Calculated properties

DFT (r2SCAN) gives a thin (11-20)-oriented layer of ordered Cs1.5Rb1.5Bi (≈10-Å-thick layer) a valence band maximum below the vacuum level of 2.38 eV.